Relaxed structures from a DFT study of interstitial Mg in InAl3P4 (P-43m)

They can include metastable forms and reference structures, such as a clean host or a free molecule. Learned potentials proposed many of the starting structures, and made any amorphous part.

A periodic cell (Al18In6MgP24), relaxed in r2SCAN with forces of up to 0.12 eV/Å left:
49
Lattice="-5.5794 -5.5794 5.5794 -5.5794 5.5794 5.5794 -5.5794 0 -11.1589" pbc="T T T"
P -9.68 -1.413 -7.05
P -7.047 1.484 -7.009
Al -8.374 -2.717 -5.563
In -5.526 0.017 -5.588
Al -8.386 2.871 -5.608
P -9.713 -4.105 -4.187
P -7.004 -1.4 -4.155
P -12.636 -1.365 -4.097
P -9.747 1.515 -4.111
Al -11.188 -2.871 -2.854
Al -5.59 -2.721 -2.779
Al -2.799 0.035 -2.802
Al -8.23 0.078 -2.84
Al -11.231 2.962 -2.767
Mg -11.153 0.043 -2.56
P -9.572 -1.53 -1.667
P -4.122 -1.4 -1.456
P -9.673 4.203 -1.495
P -7.052 -4.05 -1.438
P -12.607 1.525 -1.399
P -7.004 1.525 -1.446
In -5.555 0.053 -0.007
Al -8.365 2.881 -0.021
Al -8.376 -2.709 0.085
In -10.475 -0.636 0.617
P -1.488 -1.356 1.425
P -9.695 1.622 1.444
P -7.028 4.198 1.431
P -9.71 -4.101 1.459
P -12.713 -1.429 1.455
P -7.006 -1.36 1.465
P -4.13 1.532 1.458
Al -8.403 0.087 2.739
Al -11.152 -2.705 2.753
Al -5.587 -2.721 2.782
Al -13.938 0.085 2.768
Al -2.803 0.08 2.781
Al -5.607 2.851 2.762
P -7.047 -4.052 4.114
P -9.694 -1.379 4.112
P -7.058 1.533 4.109
In -5.598 -5.534 5.529
In -11.162 0.05 5.548
In -5.591 0.056 5.47
Al -8.4 -2.736 5.559
Al -8.379 2.854 5.575
P -9.742 1.538 7.004
Al -8.478 0.156 8.409
P -9.73 -1.413 9.675

A periodic cell (Al18In6MgP24), relaxed in r2SCAN with forces of up to 0.18 eV/Å left:
49
Lattice="-5.5794 -5.5794 5.5794 -5.5794 5.5794 5.5794 -5.5794 0 -11.1589" pbc="T T T"
P -6.918 -1.327 -9.562
Al -8.365 0.097 -8.339
P -7.022 1.512 -7.007
In -11.134 -5.501 -5.567
Al -8.396 -2.721 -5.602
In -5.547 0.045 -5.583
Al -8.383 2.799 -5.561
P -7.102 -1.319 -4.178
P -9.702 -4.048 -4.109
P -12.623 -1.41 -4.113
P -9.746 1.496 -4.116
Al -11.171 -2.758 -2.788
Al -8.393 0.07 -2.782
Al -5.596 2.778 -2.784
Al -2.747 0.092 -2.739
Al -11.117 2.814 -2.719
P -9.694 -1.443 -1.471
P -12.636 1.498 -1.477
P -7.052 -4.155 -1.36
P -15.282 -1.397 -1.442
P -7.054 1.493 -1.414
P -9.662 4.158 -1.435
P -3.953 -1.272 -1.293
Al -8.387 -2.756 0.011
In -11.226 -0.042 -0.038
In -5.567 0.072 0.03
Al -8.391 2.813 0.034
P -7.001 -1.444 1.428
P -9.703 1.417 1.441
P -9.687 -4.092 1.474
P -12.622 -1.495 1.466
P -4.123 1.538 1.482
P -7.08 4.112 1.548
Al -12.094 2.046 1.913
Al -13.918 0.04 2.746
Al -8.304 -0.036 2.743
Al -5.549 -2.726 2.771
Al -5.576 2.828 2.845
Mg -10.09 1.968 3.931
P -6.99 -4.032 4.133
P -9.706 -1.415 4.115
P -4.137 -1.379 4.088
P -7.093 1.516 4.16
Al -8.358 -2.729 5.59
In -5.604 0.027 5.584
In -11.204 -0.118 5.698
Al -8.205 3.023 5.726
P -9.688 1.537 6.962
Al -8.38 0.05 8.337

A periodic cell (Al18In6MgP24, charge +1, atomic moments summing to 0.2 μB), relaxed in r2SCAN:
49
Lattice="-5.5794 -5.5794 5.5794 -5.5794 5.5794 5.5794 -5.5794 0 -11.1589" pbc="T T T"
P -7.015 1.444 -7.059
P -9.677 -1.453 -7.047
Al -8.364 -2.8 -5.603
In -11.126 -0.004 -5.588
In -5.566 -0.018 -5.612
Al -8.389 2.74 -5.646
P -9.701 -4.124 -4.158
P -7.034 -1.448 -4.165
P -12.594 -1.45 -4.141
P -9.677 1.451 -4.134
Al -11.161 -2.814 -2.827
Al -5.56 -2.66 -2.806
Al -13.928 -0.001 -2.805
Al -8.343 -0.011 -2.816
Al -2.778 -0.008 -2.791
Al -5.557 2.672 -2.804
Al -11.156 2.78 -2.839
P -7.016 -4.124 -1.456
P -9.653 -1.506 -1.515
P -7.023 1.417 -1.451
P -12.616 1.475 -1.495
P -9.714 4.097 -1.477
P -4.086 -1.451 -1.448
In -11.138 -0.029 -0.187
Al -8.326 2.828 -0.061
Al -8.37 -2.755 0.023
In -5.547 -0.021 -0.003
P -9.672 -4.161 1.42
P -12.605 -1.476 1.425
P -6.986 -1.483 1.444
P -9.678 1.456 1.424
P -4.116 1.444 1.451
P -7.051 4.076 1.485
Al -5.545 -2.8 2.807
Al -14.039 -0.016 2.774
Mg -11.137 -0.016 2.774
Al -8.238 -0.016 2.774
Al -2.772 0.001 2.773
Al -5.546 2.767 2.799
P -7.024 -4.126 4.105
P -9.67 -1.476 4.126
P -7.001 1.452 4.132
Al -8.313 -2.844 5.616
Al -8.335 2.782 5.574
In -11.139 -0.033 5.733
P -9.664 1.474 7.044
P -7.019 4.13 7.014
P -9.684 -1.451 9.684
In -11.15 -0.001 11.131

A periodic cell (Al18In6MgP24, charge +2), relaxed in HSE06:
49
Lattice="-5.5794 -5.5794 5.5794 -5.5794 5.5794 5.5794 -5.5794 0 -11.1589" pbc="T T T"
P -7.067 -1.481 -9.663
P -7.008 1.424 -7.038
P -9.705 4.127 -7.031
Al -8.359 -2.651 -5.573
In -5.549 0.01 -5.559
Al -8.356 2.679 -5.57
P -9.716 -4.113 -4.113
P -6.997 -1.426 -4.105
P -9.706 1.426 -4.102
Al -11.193 -2.753 -2.756
Al -5.562 -2.779 -2.773
Al -8.326 0.017 -2.774
Al -2.804 0.007 -2.791
Al -11.107 2.826 -2.809
P -9.644 -1.489 -1.487
P -6.999 -4.102 -1.421
P -4.122 -1.435 -1.447
P -12.582 1.465 -1.447
P -7.014 1.474 -1.441
P -9.696 4.114 -1.416
Al -8.333 -2.781 0.029
Mg -13.939 0.015 0.017
In -10.956 0 0.002
In -5.562 0.014 0.009
In -0.172 0.002 0
Al -8.327 2.801 0.024
P -9.691 -4.107 1.45
P -12.583 -1.447 1.465
P -7.013 -1.429 1.46
P -9.655 1.488 1.493
P -4.119 1.476 1.461
P -7.023 4.157 1.467
Al -11.102 -2.811 2.834
Al -5.58 -2.778 2.785
Al -8.335 0.008 2.805
Al -2.807 0.017 2.791
Al -5.615 2.771 2.763
Al -13.932 0.015 2.925
P -7.064 -4.091 4.101
P -9.689 -1.428 4.127
P -4.14 -1.431 4.115
P -7.027 1.473 4.145
Al -8.386 -2.777 5.574
In -11.143 -0.005 5.587
In -5.58 0.017 5.568
Al -8.383 2.799 5.568
P -7.013 -1.46 7.007
P -9.715 1.476 7.022
Al -8.357 0.013 8.254

A periodic cell (Al18In6MgP24, charge +1, net moment 1 μB), relaxed in HSE06:
49
Lattice="-5.5794 -5.5794 5.5794 -5.5794 5.5794 5.5794 -5.5794 0 -11.1589" pbc="T T T"
P -7.03 -1.41 -9.679
Al -8.395 0.094 -8.317
P -9.653 -1.477 -7.052
P -6.989 1.452 -7.005
In -11.145 -5.374 -5.57
In -11.143 -0.147 -5.562
Mg -11.145 2.803 -5.557
Al -8.344 -2.775 -5.544
In -5.54 0.007 -5.536
Al -8.243 2.799 -5.55
P -9.663 -4.082 -4.068
P -12.638 -1.47 -4.066
P -7.013 -1.43 -4.11
P -9.684 1.446 -4.091
Al -11.142 -2.775 -2.752
Al -5.576 -2.767 -2.772
Al -2.802 0.02 -2.787
Al -13.909 0.09 -2.793
Al -8.31 -0.027 -2.724
Al -11.153 2.799 -2.66
P -4.129 -1.423 -1.453
P -7.028 -4.089 -1.432
P -15.261 -1.421 -1.443
P -9.694 -1.435 -1.429
P -12.596 1.451 -1.387
P -7.029 1.49 -1.442
P -9.674 4.153 -1.423
Al -8.36 -2.759 0.023
In -11.111 0.003 0.044
In -5.603 0.003 -0.013
Al -8.357 2.811 0.025
P -4.13 1.448 1.436
P -9.693 -4.092 1.472
P -12.584 -1.416 1.498
P -7.021 -1.431 1.468
P -9.687 1.486 1.482
P -7.041 4.162 1.465
Al -5.575 2.795 2.704
Al -11.138 -2.763 2.813
Al -5.581 -2.774 2.796
Al -13.918 0.019 2.832
Al -8.403 -0.026 2.768
P -7.065 -4.076 4.114
P -7.036 1.447 4.14
P -9.7 -1.432 4.155
Al -8.377 -2.774 5.599
In -11.178 0.009 5.569
Al -8.471 2.798 5.603
P -9.737 1.448 7.053

A periodic cell (Al18In6MgP24), relaxed in HSE06 with forces of up to 0.15 eV/Å left:
49
Lattice="-5.5794 -5.5794 5.5794 -5.5794 5.5794 5.5794 -5.5794 0 -11.1589" pbc="T T T"
Al -8.314 -0.01 -8.329
P -9.66 -1.439 -6.993
P -6.988 1.434 -6.997
Al -8.284 -2.744 -5.557
In -11.12 -0.011 -5.544
In -5.524 -0.017 -5.544
Al -8.434 2.691 -5.438
P -9.579 -4.182 -4.173
P -12.587 -1.455 -4.115
P -6.979 -1.428 -4.06
P -12.55 4.149 -4.094
P -9.726 1.39 -3.994
Al -11.009 -2.886 -2.859
Al -2.732 0.047 -2.766
Al -5.512 -2.71 -2.702
Al -8.304 -0.003 -2.701
Al -11.12 2.835 -2.719
P -6.986 -4.079 -1.429
P -15.248 -1.441 -1.442
P -9.636 -1.435 -1.379
P -4.067 -1.36 -1.395
P -12.523 1.491 -1.381
P -6.969 1.486 -1.408
P -9.624 4.148 -1.419
In -12.349 -1.206 -1.202
In -16.71 0.001 -0.003
Al -8.253 2.868 0.04
Al -8.315 -2.773 0.05
In -5.519 0.062 0.071
Mg -10.809 0.221 0.357
P -9.661 -4.111 1.481
P -12.542 -1.439 1.509
P -6.999 -1.398 1.49
P -4.047 1.493 1.518
P -6.94 4.202 1.49
P -9.487 1.67 1.645
Al -11.097 -2.774 2.823
Al -5.562 -2.724 2.827
Al -13.865 0.003 2.829
Al -5.538 2.816 2.812
Al -8.278 0.066 2.864
P -6.984 -4.089 4.149
P -9.64 -1.421 4.137
P -6.947 1.495 4.195
Al -8.334 -2.773 5.589
In -11.1 0.042 5.568
Al -8.3 2.862 5.585
P -9.718 1.583 6.99
Al -8.424 0.143 8.291

A periodic cell (Al18In6MgP24, charge +2), relaxed in DD-RSH-CAM with forces of up to 0.11 eV/Å left:
49
Lattice="-5.5794 -5.5794 5.5794 -5.5794 5.5794 5.5794 -5.5794 0 -11.1589" pbc="T T T"
P -7.069 -1.487 -9.661
P -7.011 1.427 -7.043
P -9.704 4.125 -7.032
Al -8.359 -2.652 -5.574
In -5.551 0.013 -5.557
Al -8.356 2.679 -5.571
P -9.711 -4.11 -4.11
P -7 -1.431 -4.102
P -9.702 1.429 -4.099
Al -11.192 -2.753 -2.756
Al -5.561 -2.778 -2.773
Al -8.326 0.015 -2.774
Al -2.804 0.005 -2.791
Al -11.106 2.827 -2.809
P -9.643 -1.491 -1.488
P -12.584 1.468 -1.452
P -7.002 -4.099 -1.426
P -4.122 -1.436 -1.448
P -7.017 1.477 -1.446
P -9.695 4.113 -1.417
Al -8.332 -2.781 0.028
Mg -13.939 0.015 0.017
In -10.957 0.003 0.004
In -5.563 0.017 0.011
In -0.174 0.005 0.002
Al -8.327 2.8 0.023
P -9.687 -4.104 1.454
P -12.585 -1.452 1.467
P -7.016 -1.434 1.463
P -9.651 1.492 1.496
P -4.114 1.48 1.464
P -7.025 4.152 1.469
Al -11.101 -2.811 2.834
Al -5.579 -2.778 2.785
Al -8.335 0.006 2.805
Al -2.807 0.015 2.79
Al -5.614 2.771 2.763
Al -13.932 0.013 2.925
P -7.067 -4.088 4.095
P -9.688 -1.429 4.126
P -4.139 -1.432 4.114
P -7.03 1.476 4.14
Al -8.385 -2.778 5.573
In -11.144 -0.003 5.589
In -5.581 0.02 5.57
Al -8.383 2.798 5.567
P -7.016 -1.465 7.009
P -9.711 1.48 7.026
Al -8.357 0.011 8.254

A periodic cell (Al18In6MgP24, charge +1, net moment 1 μB), relaxed in DD-RSH-CAM:
49
Lattice="-5.5794 -5.5794 5.5794 -5.5794 5.5794 5.5794 -5.5794 0 -11.1589" pbc="T T T"
P -7.032 -1.415 -9.677
Al -8.394 0.092 -8.317
P -9.652 -1.478 -7.053
P -6.991 1.455 -7.01
In -11.146 -5.371 -5.568
In -11.144 -0.144 -5.56
Mg -11.145 2.803 -5.557
Al -8.243 2.799 -5.551
Al -8.344 -2.775 -5.546
In -5.541 0.01 -5.534
P -9.658 -4.079 -4.064
P -12.64 -1.475 -4.064
P -7.015 -1.435 -4.108
P -9.68 1.45 -4.087
Al -11.141 -2.775 -2.752
Al -5.575 -2.767 -2.772
Al -2.801 0.018 -2.788
Al -13.908 0.088 -2.793
Al -8.31 -0.029 -2.725
Al -11.151 2.799 -2.66
P -4.128 -1.425 -1.454
P -7.03 -4.086 -1.438
P -15.261 -1.423 -1.444
P -9.693 -1.437 -1.43
P -12.598 1.454 -1.392
P -7.032 1.493 -1.447
P -9.673 4.152 -1.424
Al -8.36 -2.76 0.022
In -11.112 0.006 0.046
In -5.605 0.006 -0.011
Al -8.357 2.81 0.024
P -4.125 1.451 1.44
P -9.689 -4.088 1.476
P -12.586 -1.421 1.5
P -7.023 -1.436 1.47
P -9.683 1.489 1.486
P -7.043 4.157 1.467
Al -5.574 2.795 2.704
Al -11.137 -2.763 2.813
Al -5.579 -2.774 2.796
Al -13.918 0.017 2.831
Al -8.402 -0.028 2.768
P -7.068 -4.073 4.109
P -7.039 1.45 4.135
P -9.699 -1.434 4.154
Al -8.377 -2.774 5.598
In -11.18 0.012 5.571
Al -8.471 2.797 5.602
P -9.733 1.451 7.056

A periodic cell (Al18In6MgP24), relaxed in DD-RSH-CAM with forces of up to 0.15 eV/Å left:
49
Lattice="-5.5794 -5.5794 5.5794 -5.5794 5.5794 5.5794 -5.5794 0 -11.1589" pbc="T T T"
Al -8.312 -0.009 -8.327
P -9.656 -1.443 -6.996
P -6.989 1.442 -6.998
Al -8.281 -2.744 -5.558
In -11.12 -0.014 -5.543
In -5.526 -0.018 -5.546
Al -8.438 2.689 -5.433
P -9.574 -4.183 -4.175
P -12.589 -1.457 -4.108
P -6.982 -1.428 -4.058
P -12.553 4.146 -4.091
P -9.728 1.388 -3.988
Al -11.004 -2.888 -2.862
Al -2.732 0.047 -2.766
Al -5.513 -2.712 -2.703
Al -8.305 -0.004 -2.698
Al -11.121 2.835 -2.716
P -6.989 -4.077 -1.431
P -15.241 -1.444 -1.446
P -9.64 -1.434 -1.376
P -4.066 -1.362 -1.399
P -12.521 1.487 -1.379
P -6.971 1.489 -1.411
P -9.62 4.146 -1.423
In -12.35 -1.206 -1.201
In -16.709 -0.001 -0.004
Al -8.253 2.867 0.039
Al -8.317 -2.773 0.051
In -5.519 0.063 0.07
Mg -10.807 0.222 0.358
P -9.66 -4.11 1.482
P -12.541 -1.438 1.506
P -7.002 -1.398 1.49
P -4.044 1.495 1.522
P -6.942 4.2 1.492
P -9.487 1.67 1.645
Al -11.097 -2.774 2.822
Al -5.564 -2.722 2.827
Al -13.863 0.002 2.827
Al -5.538 2.816 2.813
Al -8.28 0.066 2.864
P -6.985 -4.087 4.148
P -9.637 -1.424 4.135
P -6.949 1.496 4.194
Al -8.333 -2.772 5.59
In -11.101 0.042 5.567
Al -8.3 2.864 5.583
P -9.719 1.589 6.99
Al -8.426 0.146 8.288

A periodic cell (Al18In6MgP24, charge +2), relaxed in HSE06:
49
Lattice="-5.5794 -5.5794 5.5794 -5.5794 5.5794 5.5794 -5.5794 0 -11.1589" pbc="T T T"
P -7.01 1.447 -7.04
Al -8.355 -2.773 -5.574
In -5.563 0.01 -5.559
Al -8.245 2.809 -5.577
P -9.681 -4.087 -4.103
P -7.034 -1.437 -4.139
P -9.707 1.451 -4.129
Al -11.15 -2.774 -2.774
Al -5.605 -2.786 -2.798
Al -8.335 -0.028 -2.759
Al -2.812 0.011 -2.805
Al -11.16 2.804 -2.671
P -7.052 -4.109 -1.464
P -9.71 -1.439 -1.456
P -4.16 -1.432 -1.482
P -7.048 1.478 -1.472
P -12.619 1.444 -1.428
P -9.691 4.148 -1.437
Al -8.377 -2.781 -0.01
In -11.134 0.005 0.014
In -5.619 0.005 -0.033
Al -8.375 2.786 -0.003
P -9.701 -4.105 1.449
P -7.043 -1.44 1.437
P -4.132 1.445 1.409
P -7.06 4.155 1.427
P -12.593 -1.425 1.472
P -1.471 -1.434 1.453
P -9.71 1.48 1.461
Al -8.415 -0.024 2.741
Al -5.593 2.802 2.651
Al -11.152 -2.789 2.785
Al -5.606 -2.77 2.765
Al -13.947 0.009 2.794
Al -2.824 0.06 2.808
P -7.073 -4.088 4.091
P -4.097 -1.477 4.083
P -9.715 -1.439 4.117
P -7.048 1.454 4.113
In -11.185 0.007 5.542
In -5.585 -5.399 5.572
Al -8.395 -2.769 5.558
In -5.587 -0.16 5.571
Al -8.511 2.801 5.569
Mg -5.59 2.798 5.57
P -9.751 1.446 7.034
P -7.073 -1.477 7.063
Al -8.351 0.058 8.336
P -9.704 -1.436 9.689
